First-principles data

compound; symmetry; theory; energy of formation [eV/atom]
Sr6GaSi2; Immm, #71; r2SCAN meta-GGA; -0.3